Calculated properties

Compound; Symmetry; Case; Method; Remark; Result
wurtzite GaN; P63mc; B on Ga's site next to Mg on Ga's site, in its lowest form at each charge; hybrid DFT (HSE06); not checked against measurements; "transition level above the valence band top at a hydrostatic volume change of -1.5% (0/-1) 0.513 eV; transition level above the valence band top at a hydrostatic volume change of +1.5% (0/-1) 0.766 eV; transition level above the valence band top at -2% biaxial strain in the (001) plane (0/-1) 0.237 eV; transition level above the valence band top at +2% biaxial strain in the (001) plane (0/-1) 0.935 eV; transition level above the valence band top at -1% strain under uniaxial stress along [100] in the most favourable orientation (0/-1) 0.559 eV; transition level above the valence band top at +1% strain under uniaxial stress along [100] in the most favourable orientation (0/-1) 0.689 eV"
4H-SiC; P63mc; vanadium (V, which isn't a vacancy) on Si's site next to a vacancy of C, 4H polytype, charge +2, spin 1/2, on the hexagonal site of C and the quasi-cubic site of Si, about Cs symmetry, nucleus: Si with 4 C at 1.88 to 1.91 Å, 3.31 Å from the atom with the most spin; hybrid DFT (HSE06); the isotropic part lacks core polarization; "isotropic ²⁹Si hyperfine coupling a -26.6 MHz; axial ²⁹Si hyperfine coupling b (A∥ = a + 2b) -2.05 MHz"
an extra Sn atom in amorphous HfO2; -; charge +4, Fermi level at mid-gap, mean over cells' lowest sites; DFT (r2SCAN); "not checked against measurements; a learned potential made the glass"; "solution energy (against bulk Sn) 2.04 eV; solution energy (against a free Sn atom) -1.08 eV"
α-cristobalite SiO2(101) with 4.9 Q³ silanols/nm²; -; "Mo atom (in C4H13MoN2O; bonded to 2 N and O, and to O of the surface) of the adsorbed product of the step O-Mo(NMe2)3* + H2O → O-Mo(NMe2)2(OH)* + HNMe2 (earlier: Mo(NMe2)4 binds at O-H and loses NMe2 as HNMe2), coverage 0.61 per nm²"; r2SCAN ΔSCF on r2SCAN+rVV10 geometries; "not checked against measurements; not fully relaxed in its magnetic state; the product may have lower forms; less sure for a transition metal in a compound"; "core-level Mo 3d5/2 binding-energy shift (relative to Mo bonded to 4 N in gaseous Mo(NMe2)4) 1.58 eV; initial-state part of the Mo 3d5/2 shift (relative to Mo bonded to 4 N in gaseous Mo(NMe2)4) 1.91 eV; final-state (screening) part of the Mo 3d5/2 shift (relative to Mo bonded to 4 N in gaseous Mo(NMe2)4) -0.33 eV"
the reaction Si2H6* + I* → SiH3SiH2* + HI* on Si-terminated HfSi(210) (axes b < c < a); -; -; rev-vdW-DF2; "not checked against measurements; an adsorbate has partly split"; reaction energy (each species adsorbed separately) 1.09 eV
amorphous In-Zn-O with In:Zn = 5:1; -; "In atom (neighbours O at 2.07, 2.09, 2.09 and 2.12 Å; nearest metal In at 3.21 Å; 2.21 Å from the defect) at an O vacancy (charge +2; the missing O was bonded to 3 In; nearest metals In at 2.2 Å, In at 2.4 Å, In at 2.7 Å, Zn at 2.9 Å and In at 3.4 Å)"; r2SCAN ΔSCF; "not checked against measurements; a learned potential made the glass; without the cell's charged background, about 0.2 eV higher per unit of positive charge"; core-level In 3d binding-energy shift (relative to its element's mean in the defect-free film) 0.74 eV
SiH2FI + HF → SiH2F2 + HI (gas-phase protonolysis); -; -; ωB97M-V//ωB97X-D3(BJ); -; "reaction enthalpy at 298 K -72.6 kJ/mol; Gibbs energy of reaction at 100 °C and 1 bar -70.6 kJ/mol; Gibbs energy of reaction at 200 °C and 1 bar -69.9 kJ/mol; Gibbs energy of reaction at 300 °C and 1 bar -69.2 kJ/mol; Gibbs energy of reaction at 400 °C and 1 bar -68.3 kJ/mol"
fluorine interstitial in the subsurface region of Ru(10-11); -; 1.5 F atoms/nm², most stable site up to 2.15 Å deep; BEEF-vdW on rescaled rev-vdW-DF2 geometries; the same calculation in rev-vdW-DF2 missed its lab check on pure metals; "absorption energy (F taken from gaseous HF minus ½ H2, negative if exothermic) 5.97 eV; energy relative to F on the surface 6.50 eV"
amorphous In-Ga-Zn oxide (In:Ga:Zn = 2:1:2); -; "O atom (bonded to 2 In and 1 Ga; 3.36 Å from the defect) at an O vacancy (charge 0; the missing O was bonded to 2 Ga and 1 Zn; nearest metals Ga at 1.3 Å, Zn at 1.9 Å, Ga at 2.7 Å, Zn at 2.8 Å and In at 3.4 Å)"; DFT (r2SCAN); "such values missed their lab check; a learned potential made the glass; includes a lasting rearrangement of the glass"; "quadrupole coupling C_Q of ¹⁷O 6.76 MHz; field-gradient asymmetry η 0.17"
amorphous mixed oxide of indium, gallium and zinc in the atomic proportions 2:2:1; -; "hydroxyl's H at interstitial H (charge -1; with two electrons trapped on metals)"; LAK on r2SCAN geometries; "such values missed their lab check, which had only other elements; a learned potential made the glass; some sites may ionize in a larger cell; some sites aren't minima in HSE06; some sites include a lasting rearrangement of the glass; most sites are probably less stable than at charge +1"; "size of the quadrupole coupling C_Q of ²H (mean over 33 sites) 0.236 MHz; size of the quadrupole coupling C_Q of ²H (lowest of 33 sites) 0.110 MHz; size of the quadrupole coupling C_Q of ²H (highest of 33 sites) 0.311 MHz; scatter (1σ) of the size of the quadrupole coupling C_Q of ²H (over 33 sites) 0.044 MHz; size of the quadrupole coupling C_Q of ²H (mean over the 5 sites where its O is bonded to 2 In) 0.252 MHz"
wurtzite AlN; P63mc; Be on Al's site next to Si on Al's site, charge +1, Cs symmetry, atom: the defect's Be, with 3 N as neighbours; RPBE at r2SCAN's lattice; -; single-atom (Einstein) wavenumber (stiffest axis, with all other atoms held) 660 cm-1
aqueous-phase Si–O bond scission via O-attack of NH2OH on the SiO2 model cluster SiF3-OSiH3; -; 3 further explicit waters, etchant at 1 mol/L, associative path; PBE0-D3(BJ)/SMD//B3LYP-D4; this method missed its lab check; "Gibbs energy of the third intermediate relative to the separated reactants (adduct, 25 °C) -5.8 kJ/mol; Gibbs energy of the fourth intermediate relative to the separated reactants (adduct, 25 °C) 21.8 kJ/mol; Gibbs energy of the fifth intermediate relative to the separated reactants (adduct, 25 °C) 15.8 kJ/mol; Gibbs energy of the sixth transition state relative to the separated reactants (Si-O breaks, 25 °C) 22.2 kJ/mol; Gibbs energy of the product complex relative to the separated reactants (25 °C) -6.9 kJ/mol"
Zn replacing Ti at the (113) twin boundary in C54-phase TiSi2; -; one solute atom per 0.72 nm², with a the shortest axis and c the longest; RPBE; "not checked against measurements; the fracture surfaces are metastable"; Rice-Wang change in the work of separation per solute atom (negative if embrittling) (solute at its most stable site on either fracture surface) -1.01 eV
Al3Zr intermetallic; I4/mmm, #139; C(i)-V(Zr), D023 structure; PBEsol + defect scattering theory; "not checked against measurements; another form has nearly the same energy"; residual resistivity in the dilute limit (averaged over directions) 38.6 μΩ cm per at.%
Al(CH3)3Cl* + WO2Cl* → Al(CH3)2Cl* + WO2(CH3)Cl* on W(110); -; -; harmonic transition-state theory on optB88-vdW//rev-vdW-DF2; "the same calculation in rev-vdW-DF2 missed its lab check on barriers; only an estimate, as no saddle converged"; log10 of the backward rate constant in s⁻¹ (300 °C, per site at unit coverages) 3.6
single Cu adatom at an A step (with a square microfacet) of Os(0001); -; -; transition-state theory on PBEsol with r2SCAN+rVV10's prefactor; the same calculation in r2SCAN+rVV10 missed its lab check on barriers; "rate per path of descending the step by a hop (25 °C) 3e+07 s⁻¹; rate per path of descending the step by a hop (100 °C) 2.9e+08 s⁻¹; rate per path of descending the step by a hop (250 °C) 3.8e+09 s⁻¹; rate per path of descending the step by a hop (400 °C) 1.6e+10 s⁻¹"